Calculated properties

W3Ta3C2N4 in P3m1, no. 156, P_N center (site 3 of 4), site fraction 1/16 / GGA-PBEsol / ΔE_sub 2.73 eV
intermetallic Zr4Ag(110) slab in I4/m, no. 87, 10.0 Å thick layer / r²SCAN / N(E) within ~0.2 eV of EF 1.294 states/eV per atom
intermetallic SrPd12 in Immm, no. 71, neutral N_i center, Pd-rich limit, 26-atom supercell / PET-OMAD-S (machine-learned potential) / formation energy 0.63 eV
manganese rhodium cobalt silicide (MnRhCoSi) in F-43m, no. 216, (110) surface, 6.1 Å thick layer / GGA-PBEsol / average nearest-neighbor distance 2.416 angstrom / film thickness measured between the outermost atomic centers 4.427 angstrom / shortest interatomic contact 2.303 angstrom
rubidium manganese selenide (RbMnSe2) in I-4m2, no. 119, (100) surface, 5.9 Å thick layer / GGA-PBEsol (remark: doubtful) / WF 3.60 eV
aluminum nitride (AlN) in F-43m, no. 216 / HSE / calculated largest eigenvalue gap in the neighborhood of the Fermi level 4.551 eV / calculated E_gap (HOMO-LUMO) 4.551 eV; vs measured: band gap 5.34 eV (zinc blende, indirect)
copper vanadium oxide (Cu3V2O8) in P2_1/c, no. 14 / GGA-PBEsol (remark: not the ground state; doubtful: the moment doesn't fit the electron count, so bands are partly filled on this k-mesh) / N(E) within ~0.4 eV of EF 0.277 states/eV per atom / spin polarisation near the Fermi level -24.54 % / largest local magnetic moment (spin contribution) 0.550 Bohr magnetons
PtPd5 in C2/m, (100) surface, 9.0 Å film / HSE / calculated Eg 0.00 eV
copper gold bismuth telluride (CuAuBi2Te6) in Cm, no. 8 / PET-OMAD-S+D3(BJ) (machine-learned potential) / ΔEf 0.04 eV/atom
BeZn2STe2 in P63mc, (10-10) surface, 10.4 Å film / HSE / calculated Eg 2.24 eV
intermetallic Sc4IrNiCu2 in R-3m, no. 166, Pt_Ni center, site fraction 1/4 / r²SCAN / cell length a 4.548 angstrom / c lattice constant 22.29 angstrom / average distance from the impurity site to the 8 nearest atoms 2.814 angstrom / volume change per atom 0.813 %
intermetallic Ba5InAl5 in P-6m2, no. 187, Sn_Al center (4-fold site), site fraction 1/15 / r²SCAN / N(E) within ~0.4 eV of EF 0.597 states/eV per atom
cobalt iodide (CoI3) in R-3, no. 148, 2D sheet, 2-layer-thick film / HSE / IP 6.03 eV
zirconium palladium germanide (Zr2PdGe2) in P4/mbm, no. 127 / SevenNet-l3i5 (machine-learned potential) / Hill shear modulus 50.46 GPa / VRH Young's modulus 133.8 GPa / second-order elastic constant C11 170.1 GPa / second-order elastic constant C12 93.76 GPa / second-order elastic constant C13 110.9 GPa / second-order elastic constant C33 187.3 GPa
VMoS3Se in Pmm2, no. 25, neutral v_V center (next to 2 S and 4 Se), 24-atom supercell / LDA / N(E) within ~0.4 eV of EF 0.561 states/eV per atom
barium ruthenium oxide (BaRu2O8) in C2/m, no. 12 / HSE (remark: doubtful: it includes the strain energy of another functional's geometry) / ΔEf -1.04 eV/atom